Calculated properties

compound  case  method  remark  result
H-passivated Si(110)  reaction PH3(g) + H* → PH2* + H2(g) (exchange with a surface group; the two bonds swap partners) at a surface Si atom, surface supercell of 1.25 nm²  ωB97M-V//r2SCAN+rVV10  not checked against measurements  precursor-state adsorption energy before reaction (negative = bound) -0.17 eV; energy of the separated products relative to the separated reactants -0.11 eV; ΔE_rxn from the separated reactants to the adsorbed products, prior to desorption -0.15 eV; desorption energy of the gas-phase product 0.04 eV
α-cristobalite SiO2(101) with 4.9 single silanols per nm²  etch step (*NH)2(*O)SiF + HF(g) → (*NH)(*O)SiF2···*NH2 (HF adding across the Si-N back bond; NH in place of two of the site's O neighbours), 1.63 nm² cell  RPBE//r2SCAN+rVV10  not checked against measurements  adsorption energy of the unreacted molecule (negative = exothermic) -0.23 eV; ΔE from the separated reactants to the product 0.01 eV; lowest reaction energy found among the sites, separated reactants to product 0.02 eV